Computed values

[HSE06 on r²SCAN geometries] a-InGaZnO4 cooled at a rate of 3 × 10¹² K/s, O atom (bonded to 1 In, 1 Ga and 1 Zn; 2.37 Å from the defect) at interstitial H (charge +1; as a hydroxyl; nearest metals Zn at 2.5 Å, Zn at 2.6 Å, In at 2.7 Å, Zn at 2.9 Å and Zn at 3.0 Å) (remark: such values missed their lab check; a learned potential made the glass): C_Q(¹⁷O) = 4.08 MHz